Computed values

Cu4AuY [F-43m] by vdW-DF-cx → electronic density of states near the Fermi level (within about 0.4 eV) 0.485 states/eV per atom
zirconium(III) nitride (10-10) surface [P63/mmc], film thickness 5.5 Å by LDA → γ_surf 2.48 J/m^2
GaAu (001) surface [Pnma], film thickness 6.5 Å by PET-OMAD-S (machine-learned potential) → γ_surf 0.90 J/m^2
Fe3NiP2 [Pmn21], (100) surface, 3.5 Å film by r²SCAN (remark: doubtful: it includes the strain energy of another functional's geometry) → γ_surf 1.74 J/m^2
karrooite (magnesium dititanate), (001) surface plane, film thickness 4.9 Å by rigid-ion Morse (force field) → γ_surf 1.44 J/m^2
yttrium orthoniobate (001) surface [P2/c], film thickness 7.9 Å by PBE0@PBE → valence band maximum below the vacuum level 8.76 eV
ordered PdGe0.5Si0.5 (100) surface [Pmn21], film thickness 5.2 Å by GGA-PBEsol → electronic density of states near the Fermi level (within about 0.2 eV) 0.374 states/eV per atom
fcc cobalt metal by PW91 → magnetic moment 1.66 μB/atom; vs lab value: saturation moment per atom 1.7 μB (fcc, approximate value)